Simulation summary

We ran DFT (r2SCAN) on Sn$_{4}$YLa$_{3}$O$_{14}$ (space group R$\bar{3}$m, rhombohedral) and found that its V/N is 14 Å^3/atom.
When Rh$_{2}$KAs$_{2}$ (space group I4/mmm, tetragonal) is calculated with DFT (r2SCAN), the net magnetic moment μ is 0.0 μB per atom.
We ran DFT (r2SCAN) on Ni$_{3}$Fe$_{5}$ (space group Cmmm, orthorhombic) and found that its density is 8.26 g/cc, its formation energy with respect to competing phases is 37 meV atom⁻¹, its energy of cohesion is 4.71 eV/atom and its density of states at the Fermi level is 0.65 per eV per atom.
We ran G0W0 with spin-orbit coupling on SnZnTeO$_{6}$ (space group P4$_{2}$nm, tetragonal) and found that its computed E$_{g}$ is 3.2 eV.
We ran r2SCANh on TaHfO$_{3}$N (space group P2$_{1}$, monoclinic) (remark: without LO-TO splitting) and found that its highest-frequency Γ mode without LO–TO splitting is 827 cm-1.
When In$_{2}$LiS$_{4}$ (space group Fd$\bar{3}$m, cubic) is calculated with DFT (r2SCAN), the V/N is 22 Å^3/atom.
When Zr$_{4}$Hf$_{3}$GeO$_{16}$ (space group P$\bar{4}$2m, tetragonal) is calculated with hybrid DFT (HSE06), the density is 7.77 g/cc and the formation energy with respect to competing phases is 25 meV atom⁻¹.
We ran DFT (PBEsol) on Ra2Pt2Cu (space group Immm) and found that its V/N is 25 Å^3/atom.
When In$_{10}$Li$_{5}$As (space group P4/mmm, tetragonal) is calculated with r2SCAN+rVV10, the formation energy from the elements is -0.2 eV/atom.
We ran DFT (r2SCAN) on Sc$_{4}$Ag$_{3}$NaS$_{8}$ (space group R$\bar{3}$m, rhombohedral) and found that its density is 4.17 g/cc, its formation energy with respect to competing phases is 26 meV atom⁻¹ and its energy of cohesion is 4.64 eV/atom.
We ran perturbation theory (r2SCAN) on Zn$_{2}$MgN$_{2}$ (space group P$\bar{3}$m1, trigonal) and found that its ε$_{∞}$ (AMSET input) is 7.2.
We ran DFT (r2SCAN) on elpasolite cesium sodium yttrium fluoride (space group Fm$\bar{3}$m, cubic) (temperature: 300) and found that its c-axis phonon thermal conductivity κ$_{ph}$ at T = 300 K (Boltzmann transport equation, r²SCAN meta-GGA) is 1.00 W/(m K).